Computed values

When Pr3ScCo8Sb8 (P4/mmm) is calculated with DFT-r2SCAN, the formation energy is -0.37 eV per atom.
When VP2 (C2/m) is calculated with DFT-r2SCAN, the formation energy is -0.66 eV per atom.